{"compound": "SiSn", "space_group": "Pmna", "method": "r²SCAN", "remark": "metallic, and in good metals electrons carry most of the heat; the lattice part leaves out scattering by electrons, so may be too high", "lowest q = 0 optical phonon frequency ν_opt (minus sign if imaginary) [1/cm]": 35.18, "average lattice thermal conductivity at room temperature [W/(m·K)]": 16.90, "average κ_L at room temperature (isotopically pure) [W/(m·K)]": 18.27}
{"compound": "Hf2In2N", "space_group": "R-3m", "system": "pressurized to 12 GPa", "method": "GGA-PBEsol", "lowest q = 0 optical phonon frequency ν_opt (minus sign if imaginary) [1/cm]": 56.04}
{"compound": "N2VW2Zr", "space_group": "Amm2", "method": "GGA-PBEsol", "lowest q = 0 optical phonon frequency ν_opt (minus sign if imaginary) [1/cm]": -58.84}
{"compound": "Cu2GaAlO4", "space_group": "P-3m1", "system": "at 12 GPa", "method": "r²SCAN", "lowest q = 0 optical phonon frequency ν_opt (minus sign if imaginary) [1/cm]": 52.18, "average lattice thermal conductivity at room temperature [W/(m·K)]": 55.92, "κ_lat ⊥ c at room temperature [W/(m·K)]": 51.39, "c-axis lattice thermal conductivity at room temperature [W/(m·K)]": 64.98, "average κ_L at room temperature (isotopically pure) [W/(m·K)]": 57.12}
{"compound": "Ba2FO3Sc", "space_group": "P4/nmm", "system": "-1.6% uniaxial strain parallel to [001]", "method": "r²SCAN", "lowest q = 0 optical phonon frequency ν_opt (minus sign if imaginary) [1/cm]": 44.51}
{"compound": "GeNbNi", "space_group": "I4/mmm", "method": "GGA-PBEsol", "lowest q = 0 optical phonon frequency ν_opt (minus sign if imaginary) [1/cm]": 120.8, "300 K lattice-scattering resistivity in the basal plane [μΩ cm]": 47.48, "300 K lattice-scattering resistivity along c [μΩ cm]": 25.14, "electron-phonon interaction constant lambda": 0.251, "300 K electron mean free path [nm]": 4.586}
{"compound": "Al4C2MnTi3Y2", "space_group": "Fmmm", "method": "r²SCAN", "remark": "not the ground state", "lowest q = 0 optical phonon frequency ν_opt (minus sign if imaginary) [1/cm]": 94.76}
{"compound": "PdTe5", "space_group": "P2/m", "method": "HISS", "lowest q = 0 optical phonon frequency ν_opt (minus sign if imaginary) [1/cm]": 23.14}
{"compound": "Ga4SnAs2Se", "space_group": "I-42m", "method": "LDA", "lowest q = 0 optical phonon frequency ν_opt (minus sign if imaginary) [1/cm]": 63.23}
{"compound": "Cu3Ru2", "space_group": "I4/mmm", "method": "HSE06", "lowest q = 0 optical phonon frequency ν_opt (minus sign if imaginary) [1/cm]": 80.82}
{"compound": "BaB2GeO6", "space_group": "R-3", "system": "+1.5% uniaxial strain along [0001], other dimensions held", "method": "r²SCAN+D3(BJ)", "lowest q = 0 optical phonon frequency ν_opt (minus sign if imaginary) [1/cm]": 103.1, "mean clamped-ion dielectric constant": 3.091, "long-wavelength refractive index n_∞ averaged over polarisation directions": 1.758, "Δn (n_e − n_o)": -0.088}
{"compound": "lithium nitride", "space_group": "Pm-3m", "method": "LDA", "lowest q = 0 optical phonon frequency ν_opt (minus sign if imaginary) [1/cm]": 258.8}
{"compound": "WGe2", "space_group": "I4/mmm", "system": "+1.5% uniaxial strain along [100]", "method": "PET-OMAD-S (machine-learned potential)", "lowest q = 0 optical phonon frequency ν_opt (minus sign if imaginary) [1/cm]": 161.7}
{"compound": "Co4Fe3Ge", "space_group": "P4/mmm", "system": "pressurized to 8 GPa", "method": "SevenNet-l3i5 (machine-learned potential)", "lowest q = 0 optical phonon frequency ν_opt (minus sign if imaginary) [1/cm]": -90.94}
{"compound": "CsH4KRb2", "space_group": "P4/mmm", "method": "r²SCAN", "lowest q = 0 optical phonon frequency ν_opt (minus sign if imaginary) [1/cm]": 39.24}
{"compound": "Ni2RhZr3", "space_group": "P4/mmm", "method": "HSE06", "remark": "doubtful: this method may have relaxed the cell to another structure than the given one", "lowest q = 0 optical phonon frequency ν_opt (minus sign if imaginary) [1/cm]": 49.33}